Computed values

We ran WC on ordered PbHg1.5Zn1.5S4 (P3m1) (remark: doubtful: it includes the strain energy of another functional's geometry) and found that its ΔH_f is -0.37 eV per atom. We ran SevenNet-0+D3(BJ) (machine-learned potential) on CdBe4Se5 (I-4m2) and found that its ΔH_f is -0.71 eV per atom. When ordered Cd0.25Mg0.75F2 (C2/m) is calculated with DFT-PBEsol, the ΔH_f is -3.20 eV per atom. We ran vdW-DF2 on Ti2SbP2 (P63/mmc) (remark: doubtful: it includes the strain energy of another functional's geometry) and found that its ΔH_f is -0.30 eV per atom. When Pb3HfTi2O9 (Cmmm) is calculated with WC (remark: doubtful: it includes the strain energy of another functional's geometry), the ΔH_f is -2.39 eV per atom. When SnFeMn (P6_3/mmc) is calculated with SevenNet-0 (machine-learned potential), the ΔH_f is 0.12 eV per atom. When a two-dimensional (2D) nanosheet of In2SnSe4 is calculated with DFT-PBEsol (remark: doubtful: it includes the strain energy of another functional's geometry), the ΔH_f is -0.45 eV per atom. When AgRbBr2 (P-3m1) is calculated with DFT-PBEsol, the ΔH_f is -1.07 eV per atom. When Pb2SbNbO6 (Amm2) is calculated with DFT-PBEsol, the ΔH_f is -1.77 eV per atom. When Ga3SbN4 (P3m1) is calculated with PET-MAD-S 1.6 (machine-learned potential), the ΔH_f is -0.21 eV per atom. When alpha2-AlTi3 is calculated with WC (remark: doubtful: it includes the strain energy of another functional's geometry), the ΔH_f is -0.29 eV per atom. In the lab, it shows a formation enthalpy of -100.4 kJ/mol (300 K). We ran PET-MAD-S 1.6 (machine-learned potential) on Al2NP (P3m1) and found that its ΔH_f is -0.82 eV per atom. We ran optB86b-vdW on GaNiTi (P-62m) (remark: doubtful: it includes the strain energy of another functional's geometry) and found that its ΔH_f is -0.57 eV per atom. When MoTaC2 (P4/mmm) is calculated with DFT-PBEsol, the ΔH_f is -0.29 eV per atom. When Ag2SeBr6 (Fm-3m) is calculated with DFT (LDA) (remark: doubtful: it includes the strain energy of another functional's geometry), the ΔH_f is -0.14 eV per atom. When ordered WSnSe0.5Te3.5 (Pm) is calculated with DFT (LDA) (remark: doubtful: it includes the strain energy of another functional's geometry), the ΔH_f is -0.01 eV per atom. We ran DFT-PBE on LiFeNbO4 (Imma) and found that its ΔH_f is -2.06 eV per atom. We ran DFT-r2SCAN on Pt2CoMn (Pmmm) (remark: doubtful: it includes the strain energy of another functional's geometry) and found that its ΔH_f is -0.40 eV per atom. When Fe3Co3Zn2C2 (P4mm) is calculated with DFT-PBE (remark: doubtful: it includes the strain energy of another functional's geometry), the ΔH_f is 0.00 eV per atom. When V2WC3 (P-62c) is calculated with LAK, the ΔH_f is -0.10 eV per atom. We ran MS2 on SnTiPb2O6 (Pmm2) (remark: doubtful: it includes the strain energy of another functional's geometry) and found that its ΔH_f is -2.03 eV per atom. When ordered Na3Ga0.5Al0.5F6 (R-3m) is calculated with DFT-PBEsol, the ΔH_f is -2.90 eV per atom. When beta-quartz GeO2 (P6222) is calculated with DFT (LDA), the ΔH_f is -1.80 eV per atom. Measurements on GeO2 (phase not stated) find a formation enthalpy of -580 kJ/mol (298 K). We ran DFT-PBEsol on ZrNiTl2Te4 (I-42m) and found that its ΔH_f is -0.27 eV per atom. We ran DFT-PBEsol on MgHgW2O8 (P2) (remark: doubtful: it includes the strain energy of another functional's geometry) and found that its ΔH_f is -2.01 eV per atom. We ran PET-OMat-S (machine-learned potential) on Mn5Si3-type V5Si3 and found that its ΔH_f is -0.54 eV per atom. When V5Si3 (I4/mcm) is measured, the formation enthalpy is -400 kJ/mol (298 K). We ran DFT-PBEsol on beta-GaAlO3 (C2/m) and found that its ΔH_f is -2.53 eV per atom. We ran DFT-PBEsol on GaAu3 (Pm-3m) and found that its ΔH_f is -0.06 eV per atom. We ran PET-OMAD-S (machine-learned potential) on Zn5SSe3Te (Imm2) and found that its ΔH_f is -0.63 eV per atom. When Ti2Mo2C3 (R3m) is calculated with DFT-PBE, the ΔH_f is -0.41 eV per atom. When Y3Cr7B2 (P63/mmc) is calculated with DFT-PBE, the ΔH_f is 0.14 eV per atom. When ScBN2 (Cmm2) is calculated with optB88-vdW, the ΔH_f is -0.71 eV per atom.